When W11MoO36(100) (P1, no. 1) (against: TiO2) is calculated with r²SCAN+rVV10, the ionisation potential from a semi-local functional is 9.83 eV and the CBM depth below vacuum (semi-local functional) is 7.52 eV.

We ran r²SCAN+rVV10 on BaPbSi2O6 (P2_1, no. 4) and found that its shear modulus μ is 27 GPa and its modulus of elasticity is 68 GPa.

We ran r²SCAN+rVV10 on lithium in an interstitial position (Li_i) in ordered MgTe0.5Se0.5 (R3m, no. 160) and found that its excess volume of the cell with one added Li atom over the pristine cell is 10.9 Å3 and its difference in total cell magnetic moment (with minus without one interstitial Li atom) is 0.00 μB.

When the (110) surface of Cu2MoBr6 (C2/m) is calculated with r²SCAN+rVV10 (remark: perhaps lowered by a distortion), the γ_surf is 0.23 J m⁻².